DFT results

With harmonic transition-state theory on RPBE//rev-vdW-DF2, we obtain for RuH2(PF3)* dissociation to RuH(PF3)* + H* at the (0001) surface of ruthenium (remark: the barrier may be too low, as DFT didn't follow the whole path) a log10 of the forward rate coefficient in s⁻¹ at 200 °C of 12.3, a log10 of the forward rate coefficient in s⁻¹ at 300 °C of 12.5 and a log10 of the forward rate coefficient in s⁻¹ at 400 °C of 12.6.
Calculations on the elementary step SiCl(CH3)3* + * → SiCl(CH3)2* + CH3* on Mo(110) with harmonic transition-state theory on rev-vdW-DF2 (remark: this method missed its lab check on barriers; the path may rise further; only an estimate, as no saddle converged; a reactant or product has no intact minimum; further bonds break past the saddle) yield a log10 of the forward rate coefficient in s⁻¹ at 200 °C of 7.5, a log10 of the forward rate coefficient in s⁻¹ at 300 °C of 8.2, a log10 of the forward rate coefficient in s⁻¹ at 400 °C of 8.7 and a log10 of the reactive sticking probability at 300 °C of -2.1.
With harmonic transition-state theory on optB88-vdW//rev-vdW-DF2, we obtain for Rh–acac bond cleavage on Rh(211) (Rh(acac)(CO)2* → Rh(CO)2* + acac*) (acac: acetylacetonate) (remark: the same calculation in rev-vdW-DF2 missed its lab check on barriers) a log10 of the forward rate coefficient in s⁻¹ at 200 °C of 8.8, a log10 of the forward rate coefficient in s⁻¹ at 300 °C of 9.4, a log10 of the forward rate coefficient in s⁻¹ at 400 °C of 9.9, a log10 kb (s⁻¹ per site, unit coverages) at 300 °C of 7.7 and a log10 of the reactive sticking probability at 300 °C of 0.0.
With harmonic transition-state theory on optB88-vdW//rev-vdW-DF2, we obtain for the reaction Ti(NH3)Cl4* → TiCl4* + NH3* on N/Ti-terminated TiN(100) (remark: the same calculation in rev-vdW-DF2 missed its lab check on barriers; only an estimate, as no saddle converged) a log10 of the forward rate coefficient in s⁻¹ at 200 °C of 5.3, a log10 of the forward rate coefficient in s⁻¹ at 300 °C of 6.9 and a log10 of the forward rate coefficient in s⁻¹ at 400 °C of 8.0.